First-principles data

regular Si atom (as a self-trapping site) near the interface of SiO2 on the polar faces of 4H-SiC (model 3), 2.6 Å into amorphous SiO2 from interface 1 (Si face, (0001), of 4H-SiC), site bonded to 4 O | TASK (remark: one site in one model; shallow levels aren't counted) | thermodynamically stable charge state over the entire 4H-SiC band gap 0.00 e